We ran DFT (r2SCAN) on copper cadmium tin selenide (No. 31) and found that its shear elastic modulus is 22 GPa and its modulus of elasticity in tension is 58 GPa. When Cu₈Mg₁₆In₇MoSe₃₂ (No. 1) is calculated with r2SCAN+rVV10, the shear elastic modulus is 16 GPa and the modulus of elasticity in tension is 44 GPa.